First-principles data

NaHgSbSe4 in No. 82 | GAM (remark: doubtful: it includes the strain energy of another functional's geometry) | heat of formation -0.26 eV per atom
Li3PSe4 in P-43m | SCAN+rVV10 | heat of formation -0.86 eV per atom
RbKNaSb in No. 216 | LDA | heat of formation -0.46 eV per atom
Hf3Si3N8 in No. 166 | optB88-vdW | heat of formation -1.33 eV per atom